First-principles data

compound  space group  method  density [g/cm³]  energy above competing phases [meV/atom]  states at Fermi level [per eV per atom]
Zr5Al3C  P63/mcm, hexagonal  DFT (PBEsol)  5.58  41  0.61